Computed values

[r2SCAN+rVV10 with HSE06 band edges] PtGe(001) (Pnma) on top of SiC(110) (F-43m) (remark: this method failed a lab check: a barrier's change between two metals on one substrate): electron injection barrier = 0.88 eV, hole injection barrier = 1.35 eV
[r2SCAN+rVV10] P-4m2 Si3Ge(112) [diamond structure (110)] on Pnna SnWO4(010): work per unit area to separate the interface into two free surfaces = 0.70 J/m2, shortest film–substrate distance = 2.69 Å, interface dipole = 0.47 eV
[r2SCAN+rVV10] Zr(10-10) (P63/mmc)/CsPbF3(100) (Pm-3m) (remark: this method failed a lab check: work of separation): work per unit area to separate the interface into two free surfaces = 2.03 J/m2
[DFT (r2SCAN)] GaN(000-1)/BeAu interface: areal energy density of the interface = 0.31 J/m2